{"compound": "the reaction CH2C(O)CHC(CH2)O* + O* → CH2C(O)CHC(CH)O* + OH* on Ir(100)", "method": "rev-vdW-DF2", "TS C···H distance (bond cleavage) [Å]": 1.53, "r(H···O) of the newly forming bond in the transition structure [Å]": 1.17, "transition-state imaginary-mode wavenumber with immobile slab atoms, sign dropped [cm-1]": 1253, "Q_ads^TS (Bader, net) [e]": -1.54, "zero-point vibrational energy correction to the forward reaction barrier [eV]": -0.17}